Computed values

Fe1 Hf2 In1 O6 (P21/c, No. 14) by r2SCAN+U (remark: the magnetic order is undecided) → magnetic moment 0.40 μB per atom
ScBe4Al (F-43m) by DFT-r2SCAN → magnetic moment 0.00 μB per atom
Ca1 Hf2 Mn1 Se6 (P212121, No. 19) by DFT-r2SCAN (remark: the magnetic order is undecided) → magnetic moment 0.00 μB per atom
Fe1 O6 Rh1 S1 (P-1, No. 2) by r2SCAN+U+rVV10 (remark: the magnetic order is undecided) → magnetic moment 0.01 μB per atom